HSEsol run on orthorhombic Cu2MgSiSe4 (Pmn21, no. 31), C substitutional on Se (site 3 of 3), on 1 of 16 sublattice sites finished: calculated widest band gap in the vicinity of the Fermi level = 1.622 eV, calculated occupied-unoccupied gap = 0.537 eV
PBEsol run on rhombohedral Co3Nb (0001) (R-3m, no. 166), 20.5 Å thick film finished: work function = 4.91 eV